Calculated properties

- RuTlF6(11-20) surface (No. 166), slab thickness = 3.8 Å: LDA magnetic moment per atom 0.38 μB/atom
- FeCo2Ni2(1 1 0) surface (No. 107), slab thickness = 3.5 Å: r2SCAN magnetic moment per atom 1.72 μB/atom
- KRbCo4Se4 (No. 65): LDA magnetic moment per atom 0.30 μB/atom
- Fe5Co2Pt2Ni(1 1 0) surface (No. 99), slab thickness = 5.7 Å: r2SCAN magnetic moment per atom 2.06 μB/atom
- double perovskite In2MnNiO6(0 1 0) surface, slab thickness = 8.0 Å: vdW-DF2 magnetic moment per atom 0.50 μB/atom
- Cr5Mn, (100)-cut slab, approximately 13 Å thick, {100} in cubic notation: LDA (remark: doubtful: the run may have ended in a false, metastable or unconverged electronic or spin state) magnetic moment per atom 0.00 μB/atom
- NpSe3 (No. 11), 2D sheet, 2L: rVV10 magnetic moment per atom 0.75 μB/atom
- CoAsO4(1 1 0) surface (No. 74), slab thickness = 4.0 Å: HSE06 magnetic moment per atom 0.33 μB/atom
- MnPdGa2(1 1 0) surface (No. 123), slab thickness = 3.9 Å: HSE12s magnetic moment per atom 0.99 μB/atom
- TiMnSb(1 0 0) surface (No. 129), slab thickness = 8.1 Å: PBEsol magnetic moment per atom 0.22 μB/atom
- GdNiAl(10-10) surface (No. 189), slab thickness = 11.8 Å: HISS magnetic moment per atom 2.51 μB/atom
- MnAu2Sn6(0 0 1) surface (No. 71), slab thickness = 7.1 Å: PBEsol magnetic moment per atom 0.27 μB/atom
- CrSeBr (No. 156), 2D sheet, 3L: rMS-RPBEl magnetic moment per atom 1.00 μB/atom
- Rh6CoPt2(1 0 0) surface (No. 12), slab thickness = 21.6 Å: r2SCAN magnetic moment per atom 0.63 μB/atom
- Sr2CuP2O8 (No. 12): PBEsol (remark: not the ground state) magnetic moment per atom 0.08 μB/atom
- Sc3CoCu2(1 0 1) surface (No. 123), slab thickness = 9.0 Å: r2SCAN+rVV10 magnetic moment per atom 0.03 μB/atom
- CoIn2(0 1 0) surface (No. 70), slab thickness = 4.7 Å: PBEsol magnetic moment per atom 0.27 μB/atom
- Sc3Ir2Co (P-3m1): SOGGA magnetic moment per atom 0.00 μB/atom
- AmOCl (P4/nmm), (101) surface, 13.6 Å film: r2SCAN magnetic moment per atom 2.00 μB/atom
- LaIrCoO6(11-20) surface (No. 149), slab thickness = 5.0 Å: r2SCAN magnetic moment per atom 0.56 μB/atom
- Pd2Ni6N, (111) film, about 8 Å thick (on the ordered crystal's own axes), with Cu for the outermost Ni: LDA magnetic moment per atom 0.00 μB/atom
- BaCaCoWO6 (F-43m): WC magnetic moment per atom 0.30 μB/atom
- FeNiB2 (P21/m), (010) surface, 6.0 Å film: PBEsol magnetic moment per atom 0.13 μB/atom
- PtNi3(11-20) surface (No. 166), slab thickness = 7.8 Å: r2SCAN magnetic moment per atom 0.69 μB/atom
- Fe2Ir3Zn (P4/mmm): HSE06 magnetic moment per atom 1.44 μB/atom
- Fe4Co3Pd(1 1 0) surface (No. 141), slab thickness = 8.1 Å: PBEsol magnetic moment per atom 2.12 μB/atom
- FeCoPt2(0 1 0) surface (No. 8), slab thickness = 4.0 Å: vdW-DF-cx magnetic moment per atom 1.49 μB/atom
- MoCo3Ni4 (No. 139): HISS magnetic moment per atom 1.03 μB/atom
- orthorhombic GdVO3: r2SCAN (remark: not the ground state) magnetic moment per atom 1.80 μB/atom
- FeAsO4(1 0 0) surface (No. 31), slab thickness = 5.8 Å: r2SCAN (remark: not the ground state) magnetic moment per atom 0.83 μB/atom
- La3Mn2N5(0 1 0) surface (No. 71), slab thickness = 3.7 Å: HSE06 (remark: not the ground state) magnetic moment per atom 0.80 μB/atom
- NpPd2Ge2 (I4/mmm), (100) surface, 8.2 Å film: mBEEF magnetic moment per atom 0.90 μB/atom